Computed values

[HSE06@PBE] BaAl2ZrO6 (R32), at 4 GPa: calculated smallest direct gap = 5.033 eV
[hybrid DFT (HSE06)] ordered Cd0.5Zn0.5S (P-4m2), under uniaxial strain of +1% in the [110] direction: calculated smallest direct gap = 2.346 eV